S on Si's site near the interface of pseudomorphic Si0.75Ge0.25 on Si(001), at a depth of 3.3 Å in the Si0.75Ge0.25 from interface 1
functional: TASK
remark: one site in one model; shallow levels aren't counted
equilibrium trap charge state with the Fermi level at Ev of Si0.75Ge0.25: 2 e
stable charge state at the CBM of Si0.75Ge0.25: 0.00 e